We ran DFT (r2SCAN) on W3Ni3BP2 (space group P-6) and found that its volume per atom is 11.6 Å³/atom.
When Ba2SrCr2O8 (space group P1) is calculated with r²SCAN+U, the volume per atom is 15.1 Å³/atom.